Simulation summary

Within transition-state theory on ωB97M-V//r2SCAN+rVV10, the reaction O-H* + ZnEt2 → O-ZnEt* + C2H6 (ZnEt2 = diethylzinc) at a full inhibitor layer of butanethiol (bound by BuSH + OH* → C4H9S* + H2O; 3.3 per nm²), less one molecule per cell, on non-crystalline HfO$_2$ with 6.7 surface OH groups per square nanometer (10 Pa gas pressure, 1.19 nm² cell) (remark: not checked against measurements; one patch of a glass that a learned potential made; with estimated vibrations) is found to have an Arrhenius activation energy of the reaction from the adsorbed state at 250 °C of 0.62 eV, a log10 of the first-order rate constant for reaction of the adsorbed species, in s⁻¹, at 250 °C of 6.1, a common logarithm of the rate coefficient for the reverse process (per second) at 250 °C of -6.1, an E$_A$ (Arrhenius) for volatile product desorption at 250 °C of 0.36 eV, a log10(k$_{des}$/s⁻¹) of the gaseous product at 250 °C of 11.2 and a log10 of the fraction of impinging molecules that react at 250 °C of -4.2. Within rev-vdW-DF2//r2SCAN+rVV10, the reaction Ru(tmm)(CO)3 → Ru(tmm)(CO)2* + CO* (Ru(tmm)(CO)3 = tricarbonyl(trimethylenemethane)ruthenium) at a full inhibitor layer of phenylphosphonic acid (bound by PhPO3H2 → PC6H6O3* + ½ H2; 1.9 per nm²) on Ru (0001), bare (surface cell area 1.57 nm²) (remark: not checked against measurements; the inhibitors move aside, over an unknown barrier) is found to have a reaction energy before product desorption, relative to the separated reactants of -0.58 eV.